DFT results

* C₄H₁₂N₂O₁₃Sr₂ (P1̄): r²SCAN+rVV10 volume 10.5 Å³/atom
* CsK₂O₂Pt (Pnnm): r²SCAN+rVV10 volume 23.6 Å³/atom